Calculated properties

hexagonal C2 Si1 Ti1 (space group P6_3mc) / PBEsol / hole mass (harmonic mean over directions) 0.744 m_e
GeSi2 (space group P-3m1) / rSCAN / hole mass (harmonic mean over directions) 0.182 m_e
trigonal ordered Cd0.25Hg0.25Zn0.5S (space group P3m1) / optB88-vdW+U / hole mass (harmonic mean over directions) 0.317 m_e
tetragonal K1 Ni1 P1 S4 (space group P4_2/mnm), (001)-plane biaxial strain: +3% / PBEsol (remark: doubtful) / hole mass (harmonic mean over directions) 4.524 m_e
WO2Cl2 (space group Pmc21), -1% uniaxial strain along [100] / LDA (remark: doubtful) / hole mass (harmonic mean over directions) 1.723 m_e
cubic Cs2 F6 Pd1 (space group Fm-3m), -2% uniaxial deformation along [111] / PBEsol (remark: doubtful) / hole mass (harmonic mean over directions) 5.267 m_e
cubic PbHfO3 (space group Pm-3m) / WC (remark: doubtful) / hole mass (harmonic mean over directions) 1.703 m_e
Li2CaSiO4 (space group P3121), -1.2% uniaxial strain along [0001] / PBEsol / hole mass (harmonic mean over directions) 3.707 m_e / energy relative to the unstrained cell 0.950 meV/atom / uniaxial stress, positive in tension -2.122 GPa
Cs2Ge2Br3I3 (space group Cm), -2.4% biaxial strain in the (001) plane / LDA (remark: doubtful: the gap is so narrow that the bands may be inverted) / hole mass (harmonic mean over directions) 0.083 m_e
tetragonal F1 N1 Sr1 Zn1 (space group P4/nmm) / PBE+D4 (remark: doubtful) / hole mass (harmonic mean over directions) 0.738 m_e
tetragonal LaOBiS2, +0.75% uniaxial deformation along [110] / PBE+rVV10L (remark: doubtful) / hole mass (harmonic mean over directions) 1.643 m_e
AuBr (space group I41/amd), at 6 GPa / r2SCAN / hole mass (harmonic mean over directions) 0.299 m_e
orthorhombic SrTiO3 (strontium titanium oxide) (space group Imma), (001)-plane biaxial strain: -0.8% / LDA / hole mass (harmonic mean over directions) 1.426 m_e / energy relative to the unstrained cell 1.779 meV/atom / mean in-plane stress, positive in tension -3.134 GPa
rhombohedral ordered MgGe0.5Si0.5O3 (space group R3) / r2SCAN / hole mass (harmonic mean over directions) 2.173 m_e
ScInSi2O7 (space group C2), at 12 GPa / mBJ / hole mass (harmonic mean over directions) 2.442 m_e
orthorhombic O6 Pb1 Sr1 Ti2 (space group Pmm2) / mBJ (remark: doubtful) / hole mass (harmonic mean over directions) 1.642 m_e
cubic ordered Cd0.25Zn0.75Se (space group P-43m), +1.6% biaxial strain parallel to (001), zero out-of-plane strain / PBEsol / hole mass (harmonic mean over directions) 0.186 m_e / energy relative to the unstrained cell 4.326 meV/atom / mean in-plane stress, positive in tension 1.968 GPa
tetragonal ordered Sc0.8In0.2N (space group I4/mmm), (001)-plane biaxial strain: +1.5% / PBEsol (remark: doubtful: the gap is so narrow that the bands may be inverted) / hole mass (harmonic mean over directions) 0.361 m_e
rhombohedral ordered ZnSn0.5Si0.5O3 (space group R3), (0001)-plane biaxial strain: -1.2% / PW91 (remark: doubtful) / hole mass (harmonic mean over directions) 1.955 m_e
hexagonal C2 Ga1 Nb1 (space group P6_3mc) / PBEsol (remark: doubtful: the gap is so narrow that the bands may be inverted) / hole mass (harmonic mean over directions) 0.766 m_e
Cd2ZrTiO4S2 (space group I4mm) / r2SCAN / hole mass (harmonic mean over directions) 1.043 m_e
alpha-LiFeO2-type lithium indate / PBEsol+D3(BJ) (remark: doubtful) / hole mass (harmonic mean over directions) 1.253 m_e
rhombohedral Al1 Ga1 O3 (space group R32) / r2SCAN (remark: doubtful) / hole mass (harmonic mean over directions) 1.492 m_e
monoclinic ordered Mg0.5Zn0.5SiN2 (space group P2_1), +0.8% uniaxial deformation along [100] / PBE+D3 (remark: doubtful) / hole mass (harmonic mean over directions) 1.263 m_e